Computed values

crystal; space group; functional; resistivity at 300 K [μΩ cm]
MgPd4Au3; I4/mmm; r²SCAN; 4.1